Formula & Space group & Case & Theory & Result \\
\hline
tetragonal MgZnSe$_{2}$ & #115 & under 2 GPa pressure & PBEsol & computed band gap 1.87 eV \\
Al5N2As3 & Imm2 & on the lattice of Ga5N2As3 & HSE06 & average DOS within approximately ±0.2 eV of the Fermi level 0.020 states/eV per atom \\